Simulation summary

hybrid DFT (HSE06) gives rhombohedral F1 N1 Ti1 (R3̄m, no. 166) a computed minimum vertical gap between the valence and conduction bands of 3.12 eV.